| compound | symmetry | method | remark | result |
|---|---|---|---|---|
| BaHgGa₂Br₈ | #148 | r²SCAN+rVV10 | - | Ga 4p orbital occupancy per atom 1.6; Br 4p orbital occupancy per atom 5.4; Br 4p-band center vs. VBM (occupied states) -2.82 eV |
| Sr₂CaAl₂As₄ | #12 | r²SCAN+rVV10 | - | shear modulus 29.6 GPa; elastic modulus 74.1 GPa; negative ratio of transverse to axial strain 0.25; ρ 4.21 g/cm^3; bulk modulus (K) 49.3 GPa; A^U 0.50 |
| Li₆NiCo(CO₃)₂(PO₄)₂ | #6 | r²SCAN+U | - | size of the Co NMR quadrupolar coupling C_Q 96.7 MHz; max. NQR freq. (Co) 20.1 MHz |
| CrP₄ | #12 | r²SCAN | - | unscreened plasma frequency 2.79 eV; root mean square (RMS) electron velocity on the Fermi surface 4.43 ×10⁵ m/s; ρ_0 × λ 30.8 ×10⁻¹⁶ Ω m²; ħω_p,min 1.45 eV; largest principal value of ω_p 3.52 eV; product of bulk resistivity and mean free path (ρ_0λ) along the optimal axis 20.9 ×10⁻¹⁶ Ω m² |
| delafossite SmCuO₂ | - | r²SCAN | - | B/G ratio 3.92; longitudinal elastic wave velocity (v_l) 5.15 km s⁻¹; shear wave velocity 2.25 km s⁻¹; average elastic wave velocity v_m 2.54 km s⁻¹; T_Debye 297 K; minimum lattice thermal conductivity 0.83 W/mK |
| TaPd5Pt2 | Pbam | r²SCAN | - | N(E_F) 0.65 per eV per atom |
| orthorhombic DyAlO₃ | - | r²SCAN | 4f levels left out | band gap pressure coefficient 5.6 meV/GPa; theoretical band gap volume deformation potential -1.19 eV; theoretical direct band gap deformation potential ∂E_g,dir/∂ln V -0.90 eV; bulk modulus (K) 212 GPa |
| RbI₃ | #62 | r²SCAN+rVV10 | - | effective electron mass in the a direction 1.2 m₀; c-axis electron effective mass 1.6 m₀; electron effective mass along b 4.4 m₀ |